| Formula | Symmetry | Method | Result |
|---|---|---|---|
| CuCaF4 | I4/mcm | r²SCAN | splitting between the top valence band and the next same-spin band 0.00 eV |
| Pr6Fe13Tl | I4/mcm | r²SCAN | electron population outside the atomic regions per formula unit 0.02 |